We ran r2SCAN on a near-interface Si dangling bond with three O back-bonds at SiO2/Si(001) (3.1 Å into the amorphous SiO2 from interface 1, total charge 0, reaction: Si-Cl + H2O → Si-OH + HCl) (remark: one path at one site in one model; the top is that of the reactants' approach, before the bond breaks; not checked against measurements) and found that its energy of the transition state with respect to a lone neutral passivated site and a free H2O molecule is 0.54 eV. When an ordered monolayer of the thiol C12H26S (R-SH → RS* + H*, R = dodecyl, H* on a surface anion) on bare MgO(100) (3.79 molecules per nm², 1 per cell) is calculated with r2SCAN+rVV10 on rev-vdW-DF2 geometries (remark: not checked against measurements; protons moved, so the layer isn't quite the equation's product), the reaction energy per molecule relative to the uncoated surface and gas-phase molecules (negative = favorable) is -1.47 eV. When an In atom (neighbours O at 2.12, 2.15 and 2.17 Å; H at 1.78 Å; nearest metal Ga at 3.34 Å; 1.78 Å from the defect) at an O vacancy with one H 2.6 Å away (charge 0; as H on metal; the missing O was bonded to 4 In; the metals nearest to the vacant site are In at 2.1 Å, In at 2.2 Å, In at 2.6 Å, In at 2.7 Å and Ga at 3.6 Å) in amorphous InGaZnO4 with a low mass density of 5.53 g cm⁻³ is calculated with LAK on r2SCAN geometries (remark: a learned potential made the glass; this form is never the stable one in HSE06), the spin-up minus spin-down s-electron count in the atomic PAW sphere is 0.022 electrons, the atomic p spin population (PAW sphere) is 0.065 electrons and the on-site d spin population (PAW sphere) is 0.008 electrons. We ran r2SCAN ΔSCF on N on O's site next to Nb on Zr's site in monoclinic ZrO2 (space group P21/c) (charge 0, on the O site with 4 Zr at 2.15 to 2.27 Å, atom: N with 1 Nb at 1.95 Å and 3 Zr at 2.20 to 2.32 Å, part of the defect) (remark: such values missed their lab check) and found that its N 1s core-level shift with respect to N_O in the -1 charge state is 0.65 eV, its initial-state contribution to the N 1s core-level shift relative to substitutional N on the O site in charge state -1 is 0.74 eV and its final-state contribution to the N 1s core-level shift relative to N on the O site in charge state -1 is -0.09 eV. When cyclo[CCCHCHCCHCHCH] adsorbed on Rh(100) is calculated with rev-vdW-DF2, the Bader net charge Q_ads is -0.53 e, the adsorbate-induced work function change, one adsorbate per 1.16 nm² is -0.83 eV and the highest-frequency harmonic mode of the adsorbate is 3044 cm^-1. We ran transition-state theory with Eckart tunneling on CCSD(T)//ωB97X-D3(BJ) on Nb(CH3)3Cl2 + SiF2 → Nb(SiF2CH3)(CH3)2Cl2 (insertion, gas phase) (remark: the same calculation in ωB97M-V missed its lab check on rates; overstated, as the saddle lies below the reactants; may be far slower at low pressure; its basis overbinds saddles with such heavy atoms, so the barrier is probably too low) and found that its log10 k_HPL at 100 °C (k in cm³/molecule/s) is -13.4, its log10 k_HPL at 200 °C (k in cm³/molecule/s) is -13.4, its log10 k_HPL at 300 °C (k in cm³/molecule/s) is -13.4 and its log10 k_HPL at 400 °C (k in cm³/molecule/s) is -13.4. When the reaction F* + H* → HF(g) (recombinative desorption) at the two atoms of one dimer (Ge-F and Sn-H) on otherwise clean germanium (001)-(2×1) surface (cell cross-section 2.56 nm² parallel to the surface) is calculated with r2SCAN+rVV10, the transition-state interatomic distance of the F–H bond made in the reaction is 1.32 angstrom, the TS bond length of the Sn–H bond that is cleaved is 1.93 angstrom, the TS bond length of the Ge–F bond that is cleaved is 1.97 angstrom and the minimum possible magnitude of the imaginary frequency at the saddle point is 1112 cm^-1. We ran r2SCAN on r2SCAN+rVV10 geometries on a Cl atom (in Cl5W; bonded to W; Cl-W 2.26 Å; one of 2 alike) of reacted WCl6 (split into Cl5W (on Hf and O) and Cl (on Hf)) on bare monoclinic HfO2(-111) (coverage 0.76 per nm²) (remark: other products may be lower; less sure, as electrons probably drifted into a level that the hole pulls down) and found that its Bader charge on core-ionised Cl, counting the hole's positive charge is 0.12 e and its change in adsorbate Bader electron population from the ground state to the core-hole state (overestimates electron transfer) is 0.24. We ran optB88-vdW//rev-vdW-DF2 on the reaction HI* → H* + I* on Al/Cu-terminated θ-CuAl2(101) (remark: the same calculation in rev-vdW-DF2 missed its lab check; the saddle is mainly another motion than the bond's breaking) and found that its barrier height from the adsorbed reactant to the transition state is 0.06 eV and its apparent activation energy relative to the gas-phase reactant is -0.27 eV. When Y interstitial in a-SiOCN with 11% H (q = +1, average of the lowest-energy sites of the cells) is calculated with r2SCAN (remark: the glass is a bond-switching model), the Y Bader charge is 2.24 e and the net spin moment is 0.0 μB. We ran binary-encounter-Bethe (BEB) theory on G0W0 levels//ωB97X-D3(BJ) on gaseous GeEt3Cl (name: chlorotriethylgermane) (remark: not checked against measurements) and found that its electron collisional ionisation rate coefficient in a Maxwellian plasma with kT_e = 2 eV is 5.2e-16 m³/s, its electron collisional ionisation rate coefficient in a Maxwellian plasma with kT_e = 3 eV is 4.7e-15 m³/s, its electron collisional ionisation rate coefficient in a Maxwellian plasma with kT_e = 5 eV is 3.3e-14 m³/s and its electron collisional ionisation rate coefficient in a Maxwellian plasma with kT_e = 10 eV is 1.8e-13 m³/s. When InGaZnO4 in the R3m structure with 11.1% Sb occupancy of the Zn positions (dopant density 1.4×10²¹ cm⁻³) (crystalline, separate Ga and Zn layers, periodic dopants (q = 0, site sym. m), undoped r2SCAN cell, w/o SOC) is calculated with TASK on r2SCAN geometries (remark: the same calculation in HSE06 missed its lab check; another form is close in energy, and other methods may prefer it), the calculated Δ(EC − EV) of the pristine host with the same density n of jellium-compensated electrons is -0.034 eV, the blue shift of the absorption edge of the undoped host at the same electron concentration in jellium is 1.243 eV, the optical mass of the pristine host at the same free-electron density with compensating jellium is 0.473 m_0 and the unscreened plasma frequency of the undoped host with the same number of electrons in a jellium background is 1.99 eV. When a titanium atom occupying a silicon lattice site (Ti_Si) in cubic RuSi (space group Pm-3m, no. 221) is calculated with r2SCAN, the net Bader charge of titanium is 1.47 e, the Ti site moment, m(Ti) is 0 μB, the V_rel is 3.2 Å³, the minimum Ti-Ru distance is 2.57 angstrom and the minimum Ti-Si distance is 2.90 angstrom. When a silver atom occupying a gallium lattice site (Ag_Ga) in monoclinic Ga2O3 (charge -2, on the Ga site with 6 O at 1.94 to 2.07 Å, atom: O with 2 Ga at 1.78 Å and 1 Ag at 2.21 Å, 2.2 Å from the defect) is calculated with r2SCAN, the ground-state Bader charge of O is -1.27 e and the Bader charge difference Δq of O (defective minus pristine crystal) is 0.03 e. We ran r2SCAN on a hydrogen interstitial neighboring a sodium atom occupying a copper lattice site (H_i–Na_Cu) in cubic Cu2O (space group Pn-3m, no. 224) (defect charge of +1) and found that its Cu Bader charge (mean of 3 atoms, 3.2 Å from defect centre) is 0.54 e, its Bader charge on a single O atom at 3.2 Å from the defect centre is -1.13 e, its Cu Bader charge (mean of 2 atoms, 3.3 Å from defect centre) is 0.54 e, its Bader charge on a single Cu atom at 3.7 Å from the defect centre is 0.46 e, its Bader charge on a single Cu atom at 3.9 Å from the defect centre is 0.55 e and its Bader charge on a single Cu atom at 4.1 Å from the defect centre is 0.56 e. When the fcc Cu Σ5(310)[001] symmetric tilt grain boundary with substitutional Co (one Co per 0.20 nm² of grain boundary, 0 K tensile test along the boundary normal without Poisson contraction, 40-site bicrystal, smallest width 3.6 Å, boundary separation 12 Å, strain referenced to the pristine bicrystal length, tensile positive) is calculated with r2SCAN, the normal stress at 0% elongation is 1.0 GPa, the normal stress at 3% elongation is 5.9 GPa, the normal stress at 6% elongation is 10.2 GPa, the normal stress at 9% elongation is 13.4 GPa, the normal stress at 12% elongation is 15.7 GPa and the normal stress at 15% elongation is 17.6 GPa.